Computed values

Cu, (110) film, about 9 Å thick, with Au for the outermost Cu; DFT-LDA; work function Φ 5.2 eV
SnSSe in C2/m, nanosheet, 1-layer-thick film; PBE+D3; CBM depth below vacuum 5.3 eV
ZnCdCl4 in C2/m, nanosheet, 1-layer-thick film; PBE+D3(BJ); CBM depth below vacuum 3.7 eV
MnP-type NiGe, (001) slab, 11.7 Å thin film; GGA-PBE; ⟨d_NN⟩ 2.361 Å; separation of the film's two opposite outermost atomic planes 10.52 Å; shortest interatomic distance d_min 2.344 Å
Nb2TaV3C6 in P-6; PET-OMAD-S (machine-learned potential); E_form -0.1 eV atom⁻¹
Sc2Se2Te in R-3m, nanosheet, 1-layer-thick film; rVV10; cleavage energy E_cl 0.3 J/m2
Ga2AlNAs2 in I-4m2, Pb substituting for Ga, 1 in 10; GGA-PBEsol; computed energy of the lowest unoccupied state relative to the highest occupied state 0.000 eV
Al4GaAs3Sb2 in Cm, Sn replacing Al (SnAl) (site 4 of 4), 1 of 12 replaced; LAK (remark: doubtful); total spin magnetic moment of the cell 0.331 μ_B; maximum site-projected spin moment 0.031 μ_B
r-BN, nanosheet, 1-layer-thick film; vdW-DF-cx; cleavage energy E_cl 0.5 J/m2
Al2CTe in R3m, (11-20) slab, 5.4 Å thin film; PBE+D3(BJ) (remark: doubtful: it includes the strain energy of another functional's geometry); specific surface energy 0.9 J/m2
AlBSb2 in R3m; SCAN; density of states within about 0.4 eV of the Fermi energy 0.050 states/eV per atom
Zn2HgSeTe2 in Imm2, (100) slab, 4.3 Å thin film; GGA-PBEsol; specific surface energy 0.2 J/m2